r2SCAN gives MgAs2 in I4122 a lattice parameter a of 7.937 angstrom, a lattice constant c of 4.597 angstrom, a ρ of 3.995 g/cm^3, a mean nearest-neighbour distance of 2.529 angstrom, a minimum distance from As to its nearest neighbors of 2.460 angstrom and a first-shell As bond distance (max.) of 2.666 angstrom.
r2SCAN gives InAl3Ga2N6 in Cm a lattice parameter a of 5.550 angstrom, a cell length b of 9.600 angstrom, a lattice constant c of 5.163 angstrom, a ρ of 5.062 g/cm^3, a mean nearest-neighbour distance of 1.917 angstrom and an angle β between the conventional lattice vectors a and c of 90.05 deg.
r2SCAN gives the Ti-Rh-Sn compound TiRh2Sn in Fmmm a lattice parameter a of 5.826 angstrom, a cell length b of 5.827 angstrom, a lattice constant c of 7.311 angstrom, a ρ of 9.965 g/cm^3, a mean nearest-neighbour distance of 2.754 angstrom and an average distance from Rh to its 12 nearest neighbors of 2.807 angstrom.
HSE06 gives NaRuF6 in P312 a lattice parameter a of 5.276 angstrom, a lattice constant c of 5.007 angstrom, a ρ of 3.275 g/cm^3 and a mean nearest-neighbour distance of 1.917 angstrom.
PBEsol predicts that Sc3Ni2Zn in P4/mmm has a lattice parameter a of 3.181 angstrom, a lattice constant c of 9.541 angstrom, a ρ of 5.464 g/cm^3 and a mean nearest-neighbour distance of 2.733 angstrom.
HSE06+D3 gives SiSSe in Ima2 (at 2 GPa) a lattice parameter a of 5.604 angstrom, a cell length b of 9.600 angstrom, a lattice constant c of 5.421 angstrom, a ρ of 3.169 g/cm^3, a mean nearest-neighbour distance of 2.169 angstrom and a minimum distance from S to its nearest neighbors of 2.125 angstrom. In experiments on SiSSe (phase not stated) at ambient pressure, the density is 2.67 g/cm³ (orthorhombic, shock-synthesised, X-ray density).
r2SCAN predicts that CdZnGeS4 in I-4 has a lattice parameter a of 5.486 angstrom, a lattice constant c of 10.40 angstrom, a ρ of 4.017 g/cm^3 and a mean nearest-neighbour distance of 2.291 angstrom.
HSE06 predicts that SrCa2Se3 in P-3m1 has a lattice parameter a of 4.279 angstrom, a lattice constant c of 10.49 angstrom, a ρ of 4.041 g/cm^3, a mean nearest-neighbour distance of 3.009 angstrom and an average distance from Se to its 6 nearest neighbors of 3.027 angstrom.
r2SCAN predicts that the V-Pd-Cd compound VPd2Cd in Cmmm has a lattice parameter a of 3.968 angstrom, a cell length b of 3.988 angstrom, a lattice constant c of 7.767 angstrom, a ρ of 10.17 g/cm^3, a mean nearest-neighbour distance of 2.701 angstrom and an average distance from Cd to its 12 nearest neighbors of 2.868 angstrom.
r2SCAN predicts that B4P2AsSb in Amm2 (at 5 GPa) has a lattice parameter a of 3.333 angstrom, a cell length b of 6.679 angstrom, a lattice constant c of 9.500 angstrom, a ρ of 4.740 g/cm^3, a mean nearest-neighbour distance of 2.002 angstrom and a minimum distance from Sb to its nearest neighbors of 2.152 angstrom.
HSE06 predicts that SnTaNbO6 (tin tantalum niobium oxide) in Cm (+0.5% equibiaxial strain in (001)) has a lattice parameter a of 9.998 angstrom, a cell length b of 3.858 angstrom, a lattice constant c of 7.688 angstrom, a ρ of 5.977 g/cm^3, a mean nearest-neighbour distance of 1.901 angstrom and a minimum distance from Sn to its nearest neighbors of 2.174 angstrom.
r2SCAN gives La2CuZnSi2 (lanthanum copper zinc silicide) in P-6m2 a lattice parameter a of 4.195 angstrom, a lattice constant c of 8.694 angstrom, a ρ of 5.801 g/cm^3 and a mean nearest-neighbour distance of 2.681 angstrom.
HSE06 gives InGaS2Se in Cm (+1.5% equibiaxial strain in (001)) a lattice parameter a of 13.38 angstrom, a cell length b of 3.891 angstrom, a lattice constant c of 5.541 angstrom, a ρ of 4.171 g/cm^3, a mean nearest-neighbour distance of 2.371 angstrom and a minimum distance from S to its nearest neighbors of 2.327 angstrom.
r2SCAN gives RbKAuP (rubidium potassium gold phosphide) in Ama2 a lattice parameter a of 6.327 angstrom, a cell length b of 7.495 angstrom, a lattice constant c of 10.04 angstrom, a ρ of 4.920 g/cm^3 and a mean nearest-neighbour distance of 2.890 angstrom.
r2SCAN+rVV10 predicts that MoOBr2I2 in C2/m (+1.5% equibiaxial strain in (001)) has a lattice parameter a of 13.35 angstrom, a cell length b of 3.803 angstrom, a lattice constant c of 9.197 angstrom, a ρ of 5.115 g/cm^3, a mean nearest-neighbour distance of 2.363 angstrom and a minimum distance from I to its nearest neighbors of 2.710 angstrom.
r2SCAN predicts that ScZrSnC in P63mc has a lattice parameter a of 3.374 angstrom, a lattice constant c of 14.71 angstrom, a ρ of 6.112 g/cm^3 and a mean nearest-neighbour distance of 2.505 angstrom.
r2SCAN gives In4AsSb3 in I-42m a lattice parameter a of 6.447 angstrom, a lattice constant c of 12.88 angstrom, a ρ of 5.582 g/cm^3, a mean nearest-neighbour distance of 2.732 angstrom and an average distance from In to its 4 nearest neighbors of 2.792 angstrom.
r2SCAN gives Pb4SnS3Se2 in Imm2 (-3% equibiaxial strain in (100)) a lattice parameter a of 4.356 angstrom, a cell length b of 5.857 angstrom, a lattice constant c of 20.68 angstrom, a ρ of 7.566 g/cm^3, a mean nearest-neighbour distance of 2.929 angstrom and a minimum distance from Se to its nearest neighbors of 2.928 angstrom.
r2SCAN predicts that CsBrF2 in Pnnm (at 6 GPa) has a lattice parameter a of 4.445 angstrom, a cell length b of 7.051 angstrom, a lattice constant c of 5.268 angstrom, a ρ of 5.045 g/cm^3, a mean nearest-neighbour distance of 2.175 angstrom and a minimum distance from F to its nearest neighbors of 1.962 angstrom.
rVV10 gives tellurium(IV) oxide (TeO2) in C2/c a lattice parameter a of 7.193 angstrom, a cell length b of 5.064 angstrom, a lattice constant c of 5.414 angstrom, a ρ of 5.487 g/cm^3, a mean nearest-neighbour distance of 1.963 angstrom and an angle β between the conventional lattice vectors a and c of 101.6 deg. In experiments on TeO2 (paratellurite, P41212), the density is 6 g/cm³ (293 K).
r2SCAN gives Al5P2AsSb2 in R3m (-2% biaxial strain in the (0001) plane) a lattice parameter a of 4.013 angstrom, a lattice constant c of 50.87 angstrom, a ρ of 3.619 g/cm^3, a mean nearest-neighbour distance of 2.449 angstrom, a minimum distance from Al to its nearest neighbors of 2.370 angstrom and a first-shell Al bond distance (max.) of 2.653 angstrom.
r2SCAN predicts that Al2B5N6P in R3m (-1.5% equibiaxial strain in (0001)) has a lattice parameter a of 2.783 angstrom, a lattice constant c of 48.87 angstrom, a ρ of 3.389 g/cm^3, a mean nearest-neighbour distance of 1.621 angstrom, a minimum distance from P to its nearest neighbors of 1.816 angstrom and a first-shell P bond distance (max.) of 1.971 angstrom.
HSE06 predicts that Cd5Hg2S6Se in Imm2 (uniaxially strained by +1% along [100]) has a lattice parameter a of 4.238 angstrom, a cell length b of 4.198 angstrom, a lattice constant c of 41.20 angstrom, a ρ of 5.595 g/cm^3, a mean nearest-neighbour distance of 2.564 angstrom and a minimum distance from Se to its nearest neighbors of 2.641 angstrom.
r2SCAN predicts that NaCl-type chromium monocarbide has a lattice parameter a of 4.136 angstrom, a ρ of 6.008 g/cm^3, a mean nearest-neighbour distance of 2.068 angstrom and an average distance from Cr to its 6 nearest neighbors of 2.068 angstrom. Experiment gives it a = 4.03 Å (NaCl type).